Mg2Ga2Se4S [P-3m1] / r²SCAN+rVV10 shifted to the HSE06 gap / calculated onset above band gap 0.85 eV / onset of direct absorption at 10 per μm 3.45 eV / direct absorption at 589 nm 0.47 per μm / efficiency of an ideal solar cell 0.5 μm thick by direct absorption 14.5 %